Calculated properties

Task: estimate the DFT-PBEsol result for BaSr2Te3 [P-3m1].
Answer: elastic stiffness coefficient c33 52.45 GPa, elastic stiffness coefficient c44 28.79 GPa, Poisson's ratio (Voigt–Reuss–Hill average) 0.255, polycrystalline P-wave velocity 3.477 km/s, aggregate shear-wave velocity V_S 1.994 km/s and Debye temperature Θ_D from the average sound velocity 196.2 K

Q: What does DFT (LDA) give for Hg2SnPbAs4 [I-42m]?
A: The elastic stiffness coefficient c33 is 74.39 GPa, the elastic stiffness coefficient c44 is 28.92 GPa, the Poisson's ratio (Voigt–Reuss–Hill average) is 0.341, the polycrystalline P-wave velocity is 3.332 km/s, the aggregate shear-wave velocity V_S is 1.638 km/s and the Debye temperature Θ_D from the average sound velocity is 180.4 K.

Q: What does WC give for Rb2CdCl2Br2 [I4/mmm]?
A: The elastic stiffness coefficient c33 is 32.17 GPa, the elastic stiffness coefficient c44 is 2.92 GPa, the Poisson's ratio (Voigt–Reuss–Hill average) is 0.333, the polycrystalline P-wave velocity is 2.701 km/s, the aggregate shear-wave velocity V_S is 1.351 km/s and the Debye temperature Θ_D from the average sound velocity is 140.5 K.

Q: What does DFT-HSE06 give for Y4Rh3Pd [P4/mmm]?
A: The elastic stiffness coefficient c33 is 184.0 GPa, the elastic stiffness coefficient c44 is 39.40 GPa, the Poisson's ratio (Voigt–Reuss–Hill average) is 0.330, the polycrystalline P-wave velocity is 4.584 km/s, the aggregate shear-wave velocity V_S is 2.308 km/s and the Debye temperature Θ_D from the average sound velocity is 282.8 K.

Q: What does DFT-PBEsol give for SrAl2Se4 [I422]?
A: The elastic stiffness coefficient c33 is 101.2 GPa, the elastic stiffness coefficient c44 is 23.40 GPa, the Poisson's ratio (Voigt–Reuss–Hill average) is 0.243, the polycrystalline P-wave velocity is 3.891 km/s, the aggregate shear-wave velocity V_S is 2.267 km/s and the Debye temperature Θ_D from the average sound velocity is 252.8 K.

Q: What does DFT-PBEsol give for Zr4AsC2S [P-6m2]?
A: The elastic stiffness coefficient c33 is 314.3 GPa, the elastic stiffness coefficient c44 is 150.9 GPa, the Poisson's ratio (Voigt–Reuss–Hill average) is 0.240, the polycrystalline P-wave velocity is 6.990 km/s, the aggregate shear-wave velocity V_S is 4.086 km/s and the Debye temperature Θ_D from the average sound velocity is 540.9 K.

Task: estimate the DFT-PBEsol result for Sc4HfAg [P4/mmm].
Answer: elastic stiffness coefficient c33 102.7 GPa, elastic stiffness coefficient c44 47.88 GPa, ħω_p (directional average) 2.999 eV, ab-plane unscreened plasma frequency 3.305 eV, intraband plasma energy for polarisation parallel to the c axis 2.267 eV and ρ_0λ averaged over transport directions 12.55 10⁻¹⁶ Ω m²

Q: What does DFT-PBEsol give for TaW2Mo2 [I4/mmm]?
A: The elastic stiffness coefficient c33 is 478.3 GPa, the elastic stiffness coefficient c44 is 117.2 GPa, the ħω_p (directional average) is 6.347 eV, the ab-plane unscreened plasma frequency is 6.499 eV, the intraband plasma energy for polarisation parallel to the c axis is 6.031 eV and the ρ_0λ averaged over transport directions is 11.01 10⁻¹⁶ Ω m².

Task: estimate the DFT-PBEsol result for Ti2NbAlC2 [P63mc].
Answer: elastic stiffness coefficient c33 316.6 GPa, elastic stiffness coefficient c44 146.2 GPa, Poisson's ratio (Voigt–Reuss–Hill average) 0.197, polycrystalline P-wave velocity 8.344 km/s, aggregate shear-wave velocity V_S 5.127 km/s and Debye temperature Θ_D from the average sound velocity 723.0 K

Q: What does DFT-PBEsol give for Mg3ZrRh4 [R-3m]?
A: The elastic stiffness coefficient c33 is 253.7 GPa, the elastic stiffness coefficient c44 is 60.84 GPa, the Poisson's ratio (Voigt–Reuss–Hill average) is 0.301, the polycrystalline P-wave velocity is 5.434 km/s, the aggregate shear-wave velocity V_S is 2.900 km/s and the Debye temperature Θ_D from the average sound velocity is 388.8 K.

Q: What does N12 give for RbCsZnO2 [I4mm]?
A: The elastic stiffness coefficient c33 is 56.58 GPa, the elastic stiffness coefficient c44 is 7.89 GPa, the Poisson's ratio (Voigt–Reuss–Hill average) is 0.307, the polycrystalline P-wave velocity is 2.954 km/s, the aggregate shear-wave velocity V_S is 1.559 km/s and the Debye temperature Θ_D from the average sound velocity is 176.8 K.

Task: estimate the DFT-PBEsol result for AgAl2AsTe2 [I-4m2].
Answer: elastic stiffness coefficient c33 78.85 GPa, elastic stiffness coefficient c44 25.03 GPa, Poisson's ratio (Voigt–Reuss–Hill average) 0.335, polycrystalline P-wave velocity 4.127 km/s, aggregate shear-wave velocity V_S 2.054 km/s and Debye temperature Θ_D from the average sound velocity 227.5 K

Task: estimate the DFT-PBEsol result for Zn2OS [I-42d].
Answer: elastic stiffness coefficient c33 136.8 GPa, elastic stiffness coefficient c44 57.93 GPa, max. Γ phonon freq. (computed cell) 466.3 cm^-1, Poisson's ratio (Voigt–Reuss–Hill average) 0.345, polycrystalline P-wave velocity 5.615 km/s and aggregate shear-wave velocity V_S 2.731 km/s

Q: What does rVV10 give for Nb2SnS6 [P-3m1]?
A: The elastic stiffness coefficient c33 is 46.87 GPa, the elastic stiffness coefficient c44 is 12.49 GPa and the Poisson's ratio (Voigt–Reuss–Hill average) is 0.247.

Task: estimate the DFT-r2SCAN result for NaRhGa [P4/nmm].
Answer: elastic stiffness coefficient c33 43.98 GPa, elastic stiffness coefficient c44 4.92 GPa and Poisson's ratio (Voigt–Reuss–Hill average) 0.297

Q: What does DFT-PBEsol give for CoNiP [P4/nmm]?
A: The elastic stiffness coefficient c33 is 453.0 GPa, the elastic stiffness coefficient c44 is 54.28 GPa, the Poisson's ratio (Voigt–Reuss–Hill average) is 0.341, the polycrystalline P-wave velocity is 6.627 km/s, the aggregate shear-wave velocity V_S is 3.256 km/s and the Debye temperature Θ_D from the average sound velocity is 492.2 K.